Calculated properties

r2SCAN run on YAgHfS₄ in Imma, neutral yttrium-site vacancy, simulation box of 28 atoms (remark: doubtful: the moment doesn't fit the electron count, so bands are partly filled on this k-mesh) finished: total spin moment m_s of the cell = 0.556 μ_B, maximum spin magnetic moment on a single atom = 0.079 μ_B
r2SCAN+SOC run on Sc₂InAlC in P4/mmm, cadmium at the indium position, 1 out of 6 (remark: doubtful: it includes the strain energy of another functional's geometry) finished: substitution energy = 0.61 eV
optB88-vdW run on Sr₂Cu₄GeAs₃ in P4̄m2, neutral nitrogen interstitial, vs. pure elements, 30 atoms/cell (remark: doubtful: it includes the strain energy of another functional's geometry) finished: ΔE_f = 0.85 eV
PBEsol run on La₃MnGaS₇ in P6₃, neutral oxygen interstitial, simulation box of 24 atoms (remark: not the ground state) finished: total spin moment m_s of the cell = 10 μ_B, maximum spin magnetic moment on a single atom = 4.166 μ_B
r2SCAN run on La₃Pt₃InGa₂ in Amm2 finished: cell volume per atom = 22.5 Å³/atom
SCAN+rVV10 run on MgMn2F6 in R-3 finished: maximum spin magnetic moment on a single atom = 4.608 μ_B
HSE06 run on ordered Si₀.₅Ge₀.₅(100) surface in Pnnm, 11.1 Å layer with hydrogen surface passivation finished: theoretical minimum direct band gap = 1.843 eV
r2SCAN run on Hf2ZrN2 in R3m, (11-20) surface, 6.4 Å film finished: mean NN distance = 2.095 Å, distance between the top and bottom atomic planes of the slab = 4.792 Å, smallest interatomic separation = 2.013 Å
HSE06 run on BaSr₂AlO₄F in I4/mcm, cadmium at the strontium position, 1 out of 8 finished: lattice parameter along the a axis = 6.876 Å, c-axis lattice parameter = 11.12 Å, mean distance between the dopant and its 8 nearest neighbours = 2.558 Å, change in average atomic volume = -1.416 %
MACE-MPA-0 (machine-learned potential) run on K2UO4 in I4/mmm, (001) surface, 13.2 Å film finished: surface formation energy = 0.16 J/m2
PBEsol run on Ba₄Au₃(0001) surface in R3̄m, 9.1 Å thick film finished: vacuum work function = 2.22 eV
PBEsol run on CaPt3B in P-31m, neutral Ca vacancy (14-fold site), 30-atom cell finished: N(E) within ~0.4 eV of E_F = 0.277 states/eV per atom
r2SCAN run on Ca₃RuO₆ in R3̄, neutral copper interstitial, simulation box of 40 atoms finished: total spin moment m_s of the cell = 9 μ_B, maximum spin magnetic moment on a single atom = 1.568 μ_B
HSE06 run on Ti₂VO₆(001) surface in Pnnm, 12.4 Å thick film finished: surface formation energy = 1.66 J/m2
PBEsol run on chalcopyrite AgInS₂ in I4̄2d, cobalt at the indium position, 1 out of 8 (remark: doubtful: the moment doesn't fit the electron count, so bands are partly filled on this k-mesh) finished: theoretical maximum bandgap in the neighbourhood of the Fermi energy = 0.306 eV; vs experiment: undoped AgInS2 (chalcopyrite, I-42d): band gap 1.9 eV (direct, at unspecified low temperature, electroreflectance)
r2SCAN run on RhSi₃As₂ in P1, iridium at the rhodium position (site 1 of 2), 1 out of 6 finished: lattice parameter along the a axis = 5.243 Å, lattice parameter b = 5.689 Å, c-axis lattice parameter = 7.758 Å, mean distance between the dopant and its 6 nearest neighbours = 2.458 Å, change in average atomic volume = 0.054 %
r2SCAN+rVV10 run on Ca₃Mg₄Ge₄ in C2/m, neutral calcium-site vacancy (13-fold site), vs. pure elements, 33 atoms/cell finished: ΔE_f = 2.14 eV
r2SCAN run on ZnGePAs in Cc, sulfur at the phosphorus position, 1 out of 8 finished: lattice parameter along the a axis = 7.881 Å, lattice parameter b = 7.890 Å, c-axis lattice parameter = 6.775 Å, mean distance between the dopant and its 4 nearest neighbours = 2.434 Å, change in average atomic volume = 1.158 %
HSE06 run on K₂CdGeSe₄(100) surface in I4̄2m, 4.0 Å thick film finished: surface formation energy = 0.20 J/m2
PBEsol+DMFT run on ScTiIr in P-62m, (10-10) surface, 3.8 Å film finished: theoretical E_g = 0.00 eV
HSE06 run on ordered KHgAs₀.₅Sb₀.₅ in P3m1, neutral antisite arsenic on the antimony sublattice, simulation box of 24 atoms finished: theoretical HOMO-LUMO gap = 0.000 eV
HISS+SOC run on Nb₄N₅(100) surface in I4/m, 13.7 Å thick film (remark: doubtful: it includes the strain energy of another functional's geometry) finished: surface formation energy = 2.14 J/m2
SevenNet-l3i5 (machine-learned potential) run on Ca₅Pt₂(001) surface in C2/c, 3.7 Å thick film finished: surface formation energy = 0.47 J/m2
MACE-MPA-0 (machine-learned potential) run on Pd₂Ni₂AgIn₅ in P3m1 (remark: without LO-TO splitting) finished: highest-frequency Γ mode without LO–TO splitting = 180 cm^-1